Calculations on neutral Rh_B in LaRh3B2 in P6/mmm, #191 (36-atom simulation cell, with respect to the elemental phases) with DFT-r2SCAN yield a formation energy of 1.83 eV.
Calculations on neutral V_K in KLuS2 (potassium lutetium sulfide) in R-3m, #166 (28-atom simulation cell, with respect to the elemental phases) with DFT-r2SCAN (remark: doubtful: it includes the strain energy of another functional's geometry) yield a formation energy of 3.63 eV.
With MACE-MPA-0 (machine-learned potential), we obtain for a neutral Cu interstitial in ScGaO3 in Cm (30-atom cell, from the pure elements) a formation energy of 3.11 eV.
Calculations on neutral Ge_Si (site 4 of 5) in SnSi5Ge6 in Pm, #6 (24-atom simulation cell, with respect to the elemental phases) with DFT-PBE (remark: doubtful) yield a formation energy of -0.02 eV.
Calculations on neutral H_i in epsilon-cobalt monosilicide (Si-rich limit, 32-atom supercell) with DFT (LDA) (remark: doubtful: it includes the strain energy of another functional's geometry) yield a formation energy of 0.38 eV.
Calculations on neutral Ge_W in WGeSi in I4mm, #107 (27-atom simulation cell, with respect to the elemental phases) with WC (remark: doubtful: it includes the strain energy of another functional's geometry) yield a formation energy of 3.97 eV.
With DFT (LDA), we obtain for neutral V_Ni (4-fold site) in Ni2P (dinickel phosphide) in P31m, #157 (P-rich limit, 27-atom supercell) (remark: doubtful: it includes the strain energy of another functional's geometry) a formation energy of 0.62 eV.
Calculations on neutral V_Al (6-fold site) in theta-aluminium oxide (Al-rich limit, 30-atom supercell) with DFT-PBE yield a formation energy of 12.18 eV.
With rVV10, we obtain for a neutral S vacancy (5-fold site) in PbSnS2 in Amm2 (24-atom cell, from the pure elements) a formation energy of 2.23 eV.
With DFT-PBE, we obtain for neutral V_Se in a sheet of GeSe2 (germanium(IV) selenide) (Ge-rich limit, 36-atom supercell) a formation energy of -0.43 eV.
Calculations on neutral V_Li in BaLiAgGeSe4 in I-4, #82 (32-atom simulation cell, with respect to the elemental phases) with DFT-PBEsol yield a formation energy of 2.20 eV.
With DFT-PBEsol, we obtain for neutral V_Cs (12-fold site) in Cs3NbO8 in I-42m, #121 (48-atom simulation cell, with respect to the elemental phases) a formation energy of 3.77 eV.
Calculations on neutral V_Si in B27 titanium monosilicide (Si-rich limit, 32-atom supercell) with DFT-PBEsol yield a formation energy of 3.06 eV.
Calculations on neutral Li_i in trigonal elemental selenium in P3121, #152 (27-atom simulation cell, with respect to the elemental phases) with PBE+D3(BJ) (remark: doubtful: it includes the strain energy of another functional's geometry) yield a formation energy of -0.84 eV.
With DFT-PBE, we obtain for a neutral Ga-on-P antisite (site 3 of 3) in Ga2NP in P3m1 (36-atom cell, from the pure elements) (remark: doubtful: it includes the strain energy of another functional's geometry) a formation energy of 2.23 eV.
Calculations on neutral Si_Mg (site 1 of 2) in Mg4GeSiO8 in P3m1, #156 (28-atom simulation cell, with respect to the elemental phases) with PBE+D3 (remark: doubtful: it includes the strain energy of another functional's geometry) yield a formation energy of 5.07 eV.